Se_Si-Se_Si in Si (charge +2, atom: Si with 3 Si at 2.32 to 2.36 Å and 1 Se at 2.39 Å, 2.4 Å from the defect) was studied in PBEsol ΔSCF on r2SCAN geometries (remark: such values missed their lab check; one k-point can split like atoms by about 0.3 eV; the frozen core may make Si's shifts 10 to 20% too large), where its ΔEB(Si 2p) relative to the perfect crystal equals 1.15 eV.
An added Si atom (bonded to 4 Si at 2.15 to 2.16 Å; 6.4 Å into the 4H-SiC from the interface at the Si face (0001) of 4H-SiC) at Si on C's site (charge 0; 6.4 Å into the 4H-SiC from the interface at the Si face (0001) of 4H-SiC) in a stack of 4H-SiC/SiO₂ heterostructure formed on the polar faces was studied in r2SCAN ΔSCF on HSE06 geometries (remark: atoms' shifts narrowly missed their lab check; one small model of the interface; the frozen core made Si's shifts 12% too large in test molecules), where its Si 2p BE shift (reference: mean peak position inside defect-free 4H-SiC) equals -3.15 eV.
Within r2SCAN ΔSCF on HSE06 geometries, a Si atom (bonded to 4 O at 1.57 to 1.77 Å; 2.5 Å from the defect's centre; 5.3 Å into the amorphous SiO2 from the interface) at a Si dangling bond (backed by three O) (charge +1; 3.4 Å into the amorphous SiO2 from the interface) in a stack of SiO₂/Si(001) stack (remark: atoms' shifts narrowly missed their lab check; one small model of the interface; a final state kept from drawing electrons into an empty level; the frozen core made Si's shifts 12% too large in test molecules) is found to have a Si 2p binding energy shift with respect to the same atom without the defect of 1.85 eV.